formula, space group, method, volume [Å³/atom]
FrNaPo, P4/nmm, r2SCAN+rVV10, 43.3
Sc4IrSb, P21/m, r2SCAN, 21.4
Zr3Nb2Sn3, P63/mcm, r2SCAN, 21.4
Tl6SeBr2Cl2, C2/m, r2SCAN+rVV10, 32.1